Simulation summary

crystal  space group  method  result
TmRhGe  Pnma  r2SCAN meta-GGA  mean Bader charge (Tm) 1.62 e; mean Bader charge (Rh) -1.08 e; mean Bader charge (Ge) -0.54 e
tetragonal Na2CuSiS4  I-4  r2SCAN meta-GGA  mean Bader charge (Na) 0.87 e; mean Bader charge (Cu) 0.70 e; mean Bader charge (Si) 2.68 e; mean Bader charge (S) -1.28 e
monoclinic Sc-Zr-Ru compound ScZr4Ru  C2/m  r2SCAN meta-GGA  mean Bader charge (Sc) 1.34 e; mean Bader charge (Zr) 0.30 e; mean Bader charge (Ru) -2.52 e
Ba2RhNpS6  C2/m  r2SCAN meta-GGA  mean Bader charge (Ba) 1.54 e; mean Bader charge (Rh) 0.62 e; mean Bader charge (Np) 1.94 e; mean Bader charge (S) -0.94 e